Sr₂₃NiNb₄O₃₂ (space group P1) by r2SCAN → shear modulus 51 GPa, Young's modulus 127 GPa
Pt₃Ge₂ (space group Cmcm), (110) facet by r2SCAN → work function 4.8 eV
Cs2PdC2 (space group P-3m1), interstitial K by the study of a defect (r²SCAN, against HSE06's band edges) → defect's formation energy in mid-gap, under the growth that favours it 0.24 eV, interstitial's formation energy in mid-gap, from its element 0.22 eV
Er₄Zr₃O₁₂ (space group P1̄) by r2SCAN → shear modulus 84 GPa, Young's modulus 218 GPa
calcite-type InBO₃ by GLLB-SC → calculated excess of the least direct gap over the band gap in GLLB-SC 0.47 eV
Y5Fe2Te2 (space group Cmcm) by r2SCAN → shear modulus 35 GPa, Young's modulus 89 GPa
Li₃DyPd₈Sn₄ (space group Pm3̄m), (110) facet by RPBE → adsorption energy of O by RPBE 0.02 eV, adsorption energy of CO by RPBE -0.77 eV, adsorption energy of O less that of CO by RPBE 0.789 eV
Zr₅BSb₃ (space group P6₃/mcm) by r2SCAN → shear modulus 81 GPa, Young's modulus 200 GPa
Ba₈PtO₂ (space group C2/m) by r²SCAN (on a learned potential's structures, which DFT didn't relax again where its forces were small, with any size correction from that potential's own relaxations) → migration barrier for interstitial Cu along the easiest path 0.429 eV
Zn₂TiON₂ (space group Cmc2₁) by r2SCAN → bulk modulus 131 GPa
Ba₈La₁₅WO₃₂ (space group R3̄m), (022̄1) facet by r2SCAN → surface energy 0.7 J/m²
Nb5W4 (space group I4/mmm) by r2SCAN → formation energy 0.0 eV per atom
K₃SmCl₆ (space group R3) by r²SCAN+rVV10 (remark: 4f moments left out) → net magnetic moment 0.0 μB per atom
Fe₅Ga (space group Cmmm), H interstitial by r2SCAN → binding energy of one added H atom -0.15 eV, volume that one added H atom takes up 2.1 Å³, change of the cell's net moment with one H atom added -0.20 μB, net moment lost on adding one H atom 0.20 μB
rutile (TiO₂) by HSE06 → calculated least direct gap 3.38 eV [expt.: smallest direct gap = 3.2 eV (rutile)]
Y4TeS2 (space group R-3m) by r²SCAN+rVV10 → shear modulus 41 GPa, Young's modulus 104 GPa
BaGe₄O₉ (space group P321), Al atom occupying a Ge lattice site by the study of a defect (r²SCAN, against HSE06's band edges, with one trapped carrier's self-interaction removed) → defect's formation energy in mid-gap, under the growth that favours it 0.59 eV
GeSiS₃ (space group P2₁/c) by a fit to the RPA's screening (on r²SCAN's bands) → inverse range of the screening 1.22 Å⁻¹
Tl₂ErCl₅ (space group Pnma), (100) facet by r²SCAN+rVV10 (remark: 4f levels left out) → ionization potential 6.5 eV
NaCu23Ta8Se32 (space group P-42m) by r²SCANh → formation energy -0.7 eV per atom
SrGa₂Sb₂ (space group R3̄m) by r2SCAN → shear modulus 30 GPa, Young's modulus 74 GPa
CdAlSbS (space group R3m), (112̄0) facet by r2SCAN → surface energy 0.5 J/m²
La₅Ir₁₉P₁₂ (space group P6̄2m) by PBEsol → shear modulus 86 GPa, Young's modulus 230 GPa
Ca₆ZrO₈ (space group Fm3̄m) by r²SCAN, quasi-harmonic to first order → mean linear thermal expansion at 300 K by r2SCAN 11.3 10⁻⁶/K, mean linear thermal expansion from 300 to 1000 K by r2SCAN 12.6 10⁻⁶/K, mean Grüneisen parameter at 300 K by r2SCAN 1.52, thermal pressure coefficient at 300 K by r2SCAN 3.55 MPa/K